First-principles data

bare Co(0001) surface, surface Co atom (bonded to H and 9 Co; level with the adsorbate-free surface's top heavy atom; one of 3 alike) beside the adsorbed product of the step aniline → NHPh* + H* (aniline dissociates at a bond to H), 1.19 nm⁻² coverage
functional: r2SCAN ΔSCF on r2SCAN+rVV10 geometries
remark: its lab check passed, but had no case like this; the product may have lower forms; about the mean of a spin-split line
Co 2p3/2 BE shift from the substrate signal: -0.06 eV
Co 2p3/2 core-level shift excluding final-state screening, relative to the same line of the substrate: -0.07 eV
final-state term of ΔEB(Co 2p3/2) relative to the substrate peak: 0.01 eV

(111)-oriented CoSi2 with a bare surface ending in the atomic planes Si, Co, Si, surface Co atom (bonded to 7 Si, and to Mo of the adsorbate; 0.2 Å below the adsorbate-free surface's top heavy atom) beside reacted MoF6 (split into F4Mo (on Co and Si) and 2 × F (on Si)), 0.91 nm⁻² coverage
functional: r2SCAN ΔSCF on r2SCAN+rVV10 geometries
remark: its lab check passed, but had no case like this; other products may be lower
Co 2p3/2 BE shift from the substrate signal: 0.57 eV
Co 2p3/2 core-level shift excluding final-state screening, relative to the same line of the substrate: 0.80 eV
final-state term of ΔEB(Co 2p3/2) relative to the substrate peak: -0.23 eV